r2SCAN+rVV10 predicts that centrosymmetric orthorhombic Hf0.5Zr0.5O2 (Pbcn) (ε_xx = ε_yy = -2% referred to the polar phase's (001) plane, this phase's own lowest-energy orientation, one SQS realization, Hf16Zr16O64) (remark: not checked against measurements) has a short lattice constant of the pseudocubic cell of 4.939 Å, a second-longest pseudocubic lattice parameter of 5.145 Å and a largest pseudocubic lattice parameter of 5.724 Å.
r2SCAN gives the tetragonal polymorph of ZrO2 (P42/nmc) with tin replacing 6.25% of the host cations (cell and ions relaxed to zero stress, single Zr30Sn2O64 SQS cell) (remark: not checked against measurements) a short lattice constant of the pseudocubic cell of 5.094 Å, a second-longest pseudocubic lattice parameter of 5.094 Å and a largest pseudocubic lattice parameter of 5.244 Å.